First-principles data

- EtI adsorbed on amorphous SiO2 with 4.1 F per nm², undissociated, 0.69 molecules/nm²: rev-vdW-DF2//r²SCAN+rVV10 (remark: not checked against measurements; one small patch, and a learned potential made the glass; the surface is metastable, as it has a lower form) E_slab+ads − E_slab − E_ads,free -0.43 eV
- SiMe3(NHSiMe3) adsorbed on Si(111), with one H on each top Si atom, undissociated, 0.87 molecules/nm²: HSE06-D3//r²SCAN+rVV10 (remark: not checked against measurements) E_slab+ads − E_slab − E_ads,free -0.57 eV
- adsorption structure of NH3 on bare, non-hydroxylated α-Al2O3(1-102), undissociated, 0.82 molecules/nm²: rev-vdW-DF2//r²SCAN+rVV10 E_slab+ads − E_slab − E_ads,free -1.63 eV
- Sn(NMe2)4 adsorbed on fluorinated monoclinic HfO2(001), with 7.6 bridging F per nm², coverage 0.95 per nm², intact: r²SCAN+rVV10 (remark: not checked against measurements; one of several forms of this termination; the surface is metastable, as it has a lower form) E_slab+ads − E_slab − E_ads,free -3.07 eV
- SiMe3(NHSiMe3) adsorbed on Mo(110), with half a layer of O in threefold hollows (2×1), undissociated, 0.89 molecules/nm²: vdW-DF2 (remark: not checked against measurements) E_slab+ads − E_slab − E_ads,free -0.73 eV
- atomic Cl adsorbed on Cu(111): rev-vdW-DF2 (remark: this method missed its lab check) chemisorption or physisorption energy (negative if bound) -3.38 eV, formation energy (reference species: HCl(g), H2(g)) -1.11 eV
- acetic acid adsorbed on amorphous Si3N4 with 4.3 NH2 and 4.3 NH per nm², undissociated, 0.86 molecules/nm²: ωB97M-V//r²SCAN+rVV10 (remark: not checked against measurements; one small patch, and a learned potential made the glass; the surface is metastable, as it has a lower form) E_slab+ads − E_slab − E_ads,free -0.95 eV
- CoCp2 adsorbed on bare Ru(0001), undissociated, 0.99 molecules/nm²: r²SCAN+rVV10 (remark: this method missed its lab check) E_slab+ads − E_slab − E_ads,free -1.91 eV